Calculated properties

PBEsol on r2SCAN+rVV10 geometries predicts that a ferroelectric Pca2_1 Hf$_{0.5}$Zr$_{0.5}$O$_{2}$(001) film sandwiched between O-terminated RuO$_{2}$(100) electrodes under short-circuit conditions (8 cation planes thick, ordered alloy, rutile RuO2 strained to fit the film, abrupt single-domain model, polarization counted from cubic fluorite, with 1 O removed for each outermost cation at its top interface) (remark: not checked against measurements; an electrode reconstructed; sensitive to spin) has a polarisation-induced change in mean electron barrier Δφ$_{n}$ (both interfaces, up state minus down state) of 0.85 eV.